Computed values

Compound; Symmetry; System; Theory; Average outward movement of the atoms coordinating the defect site [Å]; Largest displacement magnitude among host-lattice atoms [Å]
ordered Mg₀.₂₅Zn₀.₇₅O; P3m1; neutral missing zinc atom (v_Zn) (site 1 of 3), supercell of 32 atoms; GGA-PBEsol; 0.188; 0.346
4H-SiC; P63mc; neutral C vacancy (site 2 of 2), 32-atom cell; GGA-PBE; -0.001; 0.091